DFT results

Compound; Space group; Case; Theory; Remark; Formation energy from the elements [eV per atom]
TaMoRh2; P4/mmm; 4 + 4 superlattice; SevenNet-l3i5 (machine-learned potential); -; -0.3
Ca2SnPbAsP; P4mm; 1 + 1 superlattice; PBEsol; -; -0.7
Ta2WTi; P4/mmm; -; HSE06; -; 0.0
Ta2NbMo3; C2/m; -; WC; doubtful: it includes the strain energy of another functional's geometry; -0.1
Co2HfSiGe; I4mm; 1 + 1 superlattice; MACE-MPA-0 (machine-learned potential); -; -0.6
Ti2Pb; Cmcm; -; LAK; doubtful: it includes the strain energy of another functional's geometry; 0.1
PdPtB; Pmn2_1; 1 + 1 superlattice; MACE-MPA-0 (machine-learned potential); doubtful: it relaxed to a cell whose proportions differ from the given one's by over 8%; -0.3
In4Sb; P-3m1; -; rSCAN; doubtful: it includes the strain energy of another functional's geometry; 0.1